Computed values

compound; symmetry; system; method; result
calcium tin telluride Ca₂SnTe₃; C2/m; -; GW (G₀W₀@r²SCAN); "computed largest Eg near the Fermi energy 1.682 eV; computed energy gap between occupied and unoccupied states 1.682 eV"
intermetallic WRuCu₂Al₆; C2; Au-on-Cu substitution (14-fold site), sublattice concentration 1/6; r2SCAN; substitution energy E_sub -0.39 eV